am-InGaZnO$_{4}$, In atom (bonded to 5 O; 3.53 Å from the defect) at interstitial H (charge +1; as a hydroxyl; nearest metals Zn at 2.2 Å, Zn at 2.4 Å, In at 2.5 Å, Ga at 2.7 Å and Ga at 2.8 Å) by HSE06 on r2SCAN geometries (remark: such values missed their lab check, which had only other elements; a learned potential made the glass) => ¹¹⁵In quadrupolar coupling constant C_Q -285 MHz
α-quartz SiO$_{2}$, P-for-Si substitution neighboring a Si monovacancy, charge 0, spin 1/2, about C1 symmetry, nucleus: P with 4 O at 1.45 to 1.58 Å, part of the defect, 3.87 Å from the atom with the most spin by DD-PBE0 on HSE06 geometries (remark: the isotropic part lacks core polarization) => isotropic ³¹P hyperfine coupling constant -0.09 MHz, anisotropic part of the ³¹P hyperfine tensor, (A∥ − a$_{iso}$)/2 0.55 MHz
freestanding (100)-oriented HfO$_{2}$ thin film 7 cation layers thick, cut from the ferroelectric orthorhombic Pca2_1 phase, polar axis [001], no adsorbates by HSE06 on r2SCAN+rVV10 geometries (remark: this method missed its lab check; the k-mesh can miss a band edge) => mean bulk-based ionization potential (IP) of the top and bottom surfaces 8.80 eV
an adlayer of NO on Si-terminated C54-TiSi2(111), 1.36 nm² cell by RPBE//rev-vdW-DF2 (remark: not checked against measurements; the surface itself rearranges; the program warned about an electronic state) => mean adsorption energy (per adsorbate, negative for favorable adsorption) at a surface density of 13.2 nm⁻² -1.12 eV